formula, symmetry, experiment, functional, formation energy [eV/atom]
SrAlSbTe₄, "Imma, No. 74", -, r²SCAN, -0.7
cesium samarium manganese selenide (CsSmMnSe₃), "Cmcm, No. 63", -, PBE, -1.3
europous bromide (EuBr₂), "Pnma, No. 62", "EuBr2 (tetragonal, P4/n): formation enthalpy = -745 kJ/mol", r2SCAN+rVV10, -2.3
Cs2Pb3S4, Ibam, -, PBE, -0.7